Computed values

the Σ11 (77-1)/(-5-57)[1-10] asymmetric tilt grain boundary in fcc Ir by r2SCAN meta-GGA (remark: not checked against measurements) -> ideal work of separation 4.29 J m⁻²
decomposition of adsorbed Rh(acac)3 to adsorbed Rh(acac)2 and adsorbed acetylacetonate on the rhodium (111) surface precovered with 7.6 hydrogen atoms per square nanometer, 1.57 nm² cell, acac: acetylacetonate by RPBE//rev-vdW-DF2 (remark: no saddle, and the path may rise further; the reactant is unbound in this method, so this means little) -> maximum energy along the proposed reaction path, relative to the adsorbed reactant 1.18 eV
wurtzite ZnO (space group P63mc), N on O's site next to S on O's site, charge -1, atom: S with 4 Zn at 2.22 to 2.27 Å, part of the defect by PBEsol ΔSCF on r²SCAN geometries (remark: such values missed their lab check, which had only other elements) -> S 2p core-level binding energy shift relative to substitutional S on the O site in charge state 0 -0.45 eV
diffusion of subsurface O toward the Si-terminated tetragonal WSi$_2$(112) surface, 1.2 O atoms/nm², from its most stable site up to 2.15 Å deep to that on the surface by RPBE on rescaled rev-vdW-DF2 geometries (remark: not checked against measurements; a host atom moved far off its site) -> ZPE-uncorrected overall barrier 0.01 eV
amorphous phase of In-Ga-Zn-O with 2:3:1 cation stoichiometry, In atom (neighbours O at 2.04, 2.16, 2.24, 2.28 and 2.39 Å; nearest metal Zn at 3.24 Å; 3.01 Å from the defect) at interstitial H (charge +1; as a hydroxyl; nearest metals Ga at 2.6 Å, In at 2.6 Å, Ga at 2.7 Å, In at 2.8 Å and In at 3.0 Å) by HSE06 ΔSCF on r²SCAN geometries (remark: not checked against measurements; a learned potential made the glass; without the cell's charged background, about 0.2 eV higher per unit of positive charge) -> XPS chemical shift ΔE$_b$ of the In 3d level relative to its mean in the defect-free film 0.71 eV
α-cristobalite SiO$_2$(101) surface with 4.9 single silanol groups per nm², C atom (in C2H8NOSi; bonded to 3 H and N; one of 2 alike) of the adsorbed product of the step O-SiH(NMe2)2* + H2O → O-SiH(NMe2)(OH)* + HNMe2 (earlier: SiH(NMe2)3 binds at O-H and loses NMe2 as HNMe2), coverage 0.61 per nm² by r²SCAN+rVV10 (remark: the product may have lower forms) -> shortest C–H bond length 1.09 Å, C-H bond length (max) 1.10 Å, C-N bond distance 1.46 Å, z − z(top heavy atom of the adsorbate-free surface) 2.0 Å
rhombohedral LiNbO$_3$ (space group R3c), $\mathrm{Cr_{Li}}$ defect by r2SCAN meta-GGA -> chromium Bader net charge at a total defect charge of +5 2.29 e, chromium Bader net charge at a total defect charge of +4 2.21 e, chromium Bader net charge at a total defect charge of +3 2.09 e, chromium Bader net charge at a total defect charge of +2 1.88 e
an extra Ir atom in organosilicate glass (SiCOH) with two methyl groups to three Si, charge +1, mean over cells' lowest sites by r2SCAN meta-GGA (remark: the glass is a bond-switching model) -> Bader partial charge of iridium 0.08 e, total magnetic moment 0 Bohr magnetons
bare CoSi2(111), ending in a Si-Co-Si trilayer, surface Co atom (bonded to 7 Si, and to Si of the adsorbate; 0.4 Å below the adsorbate-free surface's top heavy atom) beside reacted SiH3(NiPr2) (split into C6H16NSi (on Co and Si) and H (on Co and Si)), coverage 0.91 per nm² by RPBE ΔSCF on r²SCAN+rVV10 geometries (remark: its lab check passed, but had no case like this; its calibration, in a metal, may not carry over; other products may be lower) -> Co 2p3/2 core-electron binding energy (CEBE) from E$_F$ on a scale anchored to one measured line 778.71 eV
stack of SiO2 on relaxed Si0.25Ge0.75(001), interface 2 by TASK (remark: one small model of the interface; the alloy is an ordered stand-in; the same calculation in HSE06 missed its lab check) -> ΔE$_V$ = E$_V$(Si$_{0.25}$Ge$_{0.75}$) − E$_V$(a-SiO$_2$) 4.14 eV, conduction band edge offset between Si$_{0.25}$Ge$_{0.75}$ and amorphous SiO$_2$ (positive when the Si$_{0.25}$Ge$_{0.75}$ edge is lower) 3.54 eV
Al (space group Fm$\bar{3}$m), cleavage along a (111) plane decorated with H interstitials, 4.84 H per nm² or 1 per 3 primitive cells of the plane, neutral cell, cut between atomic planes 2.30 Å apart by r2SCAN meta-GGA -> rigid separation energy in the large-separation limit 1.497 J m⁻²
added Bi atom in a-SiO$_2$, charge +1, Fermi level at mid-gap, mean over cells' lowest sites by HSE06 on r²SCAN geometries (remark: not checked against measurements; a learned potential made the glass) -> solution energy relative to an isolated Bi atom 0.24 eV
a-Al$_2$O$_3$/a-In$_3$GaZn$_2$O$_8$ stack, O atom (bonded to 3 Al at 1.74 to 1.91 Å; 2.8 Å from the defect's centre; 3.2 Å into the amorphous Al2O3 from the interface) at an O vacancy with added N (charge 0; spin moment 1 μB; 5.3 Å into the amorphous Al2O3 from the interface) in a stack by r²SCAN ΔSCF on HSE06 geometries (remark: atoms' shifts narrowly missed their lab check; one small model of the interface; the mean of any spin-split line; includes this model's interface dipole) -> O 1s chemical shift from the average binding energy in the bulk-like region of the amorphous In$_3$GaZn$_2$O$_8$ in the absence of the defect 0.56 eV
gas-phase electron-impact dissociative ionization TiCl$_3$(NH$_3$) + e⁻ → NH$_3$⁺ + TiCl$_3$ + 2e⁻ by B2GP-PLYP-D3(BJ)//ωB97X-D3(BJ) (remark: not checked against measurements) -> 0 K thermochemical threshold energy 11.33 eV
a-In-Zn-O (cation ratio In:Zn = 1:3), O atom (neighbours Zn at 1.98 Å (which has 4 O), Zn at 1.99 Å (4 O), Zn at 2.06 Å (3 O), In at 2.10 Å (5 O); 2.74 Å from the defect) at an O vacancy (charge 0; the missing O was bonded to 2 In and 2 Zn; nearest metals Zn at 1.6 Å, Zn at 1.8 Å, In at 1.9 Å, In at 2.8 Å and Zn at 2.9 Å), 1 eV broadening, energy scale calibrated to ZnO's measured peak by r²SCAN with half a core hole (remark: not checked against measurements; a learned potential made the glass) -> O K-edge XAS peak cross-section (1st of 3 peaks) 0.77 Mb, O K-edge XAS peak cross-section (peak 2 of 3) 0.93 Mb, O K-edge XANES peak cross-section (peak 3 of 3) 0.95 Mb
bare Co(0001), ordered monolayer of the alkyne C6H10 (R-C≡CH → RCC* + ½ H2, R = butyl), 5.44 molecules per nm², 2 per cell by rev-vdW-DF2 (remark: not checked against measurements) -> average reaction energy per adsorbate (uncoated surface and gas as reference, negative = favourable) -2.20 eV, reaction energy per unit area relative to the uncoated surface and gas-phase molecules (negative = favorable) -12.0 eV/nm², φ (uncoated substrate) 5.23 eV
RuAl(110) (clean surface), Si atom (in SiH; bonded to H, and to 2 Ru of the surface; one of 2 alike) of reacted Si2H6 (split into 2 × SiH (on Ru) and 4 × H (on Ru)), coverage 1.00 per nm² by r²SCAN ΔSCF on r²SCAN+rVV10 geometries (remark: its lab check passed, but had no case like this; other products may be lower) -> Si 2p3/2 core-electron binding energy (CEBE) from E$_F$ on a scale anchored to one measured line 99.11 eV
W6 cluster on freestanding monolayer MoS$_2$ with one in 16 top S atoms missing, lowest form found, unreacted with the surface by rev-vdW-DF2 (remark: the same calculation in r2SCAN+rVV10 missed its lab check) -> formation energy per metal atom (reference: bulk metal) 2.62 eV, E$_b$/n relative to isolated gas-phase atoms (positive = bound) 6.11 eV
LaPt (space group Cmcm) by LAK (remark: not checked against measurements) -> ρ₀λ product along a (constant mean free path approximation) 11.3 ×10⁻¹⁶ Ω m², ρλ along the b axis at constant λ 15.2 ×10⁻¹⁶ Ω m², (ρ₀λ)_c, constant mean free path 8.56 ×10⁻¹⁶ Ω m², orientation-averaged ρ₀λ figure of merit in the constant-mean-free-path approximation 11.1 ×10⁻¹⁶ Ω m²
bare Mo(110), reaction [C4H7O]* + Mo(CO)6 → [C4H7O]Mo(CO)5* + CO at a full inhibitor layer of butanal (bound by butanal → C4H7O* + ½ H2; 5.9 per nm²), less one molecule per cell,, 1.54 nm² cell by r²SCAN+rVV10 (remark: not checked against measurements) -> reaction energy before product desorption, relative to the separated reactants 2.15 eV
clean Cu(111) vs. amorphous HfO$_2$ with 6.7 OH/nm², initial uptake of tetrakis(tert-butoxo)hafnium after the inhibitor bis(dimethylamino)dimethylsilane (100 Pa; a layer with a one-molecule gap in each cell wherever it stays), precursor at 10 Pa by transition-state theory on optB88-vdW//r²SCAN+rVV10 (no better than guessing on published processes) (remark: r2SCAN+rVV10 missed its lab check on sticking probabilities; first steps on ideal surfaces, not a film's selectivity; one patch of a glass that a learned potential made; this approach missed its lab check on selectivity; uptake on HfO2 is rough) -> log10 uptake rate on Cu(111) minus log10 uptake rate on HfO$_2$ at 150 °C -0.5
Al2Ca (space group Fd-3m), randomly placed Al vacancies, 5.9 per 100 lattice sites, or 9% of the Al sites, atoms at rest, averaged over directions by r²SCAN + Kubo-Greenwood on PBEsol geometries (remark: not checked against measurements) -> residual electrical resistivity 63.6 uOhm cm, specific residual resistivity of the defects ρ$_0$/c 11 μΩ cm per % of sites
the reaction H2O* + I* → HI* + OH* on Al-terminated γ-TiAl(110) by r²SCAN+rVV10//rev-vdW-DF2 (remark: not checked against measurements; the slab's lower magnetic state isn't used) -> energy change of the surface reaction, each species adsorbed on its own 0.55 eV
amorphous Al2O3 with 7.2 OH per nm², reaction CHO2* + H2 → HCOOH + H* at a full inhibitor layer of HCOOH (bound by HCOOH + OH* → CHO2* + H2O; 4.5 per nm²), 1.11 nm² cell, gas at 10 Pa by transition-state theory on rev-vdW-DF2//r²SCAN+rVV10 (remark: r2SCAN+rVV10 missed its lab check on layers' densities and losses; one patch of a glass that a learned potential made; the loss may only thin the layer; the slab has a lower form) -> log10(r$_{net}$ / s⁻¹) per site at 150 °C, competing reactions neglected -18.4, log10(r$_{net}$ / s⁻¹) per site at 250 °C, competing reactions neglected -13.4, log10(r$_{net}$ / s⁻¹) per site at 350 °C, competing reactions neglected -10.1, log10(r$_{net}$ / s⁻¹) per site at 450 °C, competing reactions neglected -7.7